Simulation summary

According to PBEsol, a neutral Ni vacancy in Au4 Cu3 Ni1 in Pmmm (32 atoms/cell) has a density of states within about 0.4 eV of the Fermi level of 0.435 states/eV per atom. At the LDA level, Sb substituting for Ge (10-fold site) in Ge2 Hf1 Si6 Ti3 in C2 (1/6 substitution) shows a density of states within about 0.4 eV of the Fermi level of 0.343 states/eV per atom. According to PBEsol, Ge substituting for As (8-fold site) in YbCuAs2 in P4/nmm (1 in 16) has a density of states within about 0.4 eV of the Fermi level of 2.134 states/eV per atom. At the SOGGA level, a neutral Si vacancy (6-fold site) in Pd1 Pt2 Si4 in R-3m (28 atoms/cell) shows a density of states within about 0.4 eV of the Fermi level of 0.318 states/eV per atom. According to vdW-DF-cx, Ir1 La2 Pd1 in Fm-3m has a density of states within about 0.4 eV of the Fermi level of 0.615 states/eV per atom. According to BLYP, neutral antisite Cu on the Sc sublattice in Cu1 Sc1 Y1 in P4/nmm (24 atoms/cell) has a density of states within about 0.4 eV of the Fermi level of 1.131 states/eV per atom. At the r2SCAN level, Fe2CoNi4 in R3m shows a density of states within about 0.4 eV of the Fermi level of 0.935 states/eV per atom, a spin polarisation near the Fermi level of -70.95 % and a largest spin moment on one atom of 2.788 μB. At the TM level, Ni substituting for Si in Zr2Si in I4/mcm (1 in 8) shows a density of states within about 0.4 eV of the Fermi level of 0.774 states/eV per atom.